At the PBE level, a (110) film of GaP (about 12 Å thick, with As for the outermost P) shows an EA of 4.0 eV.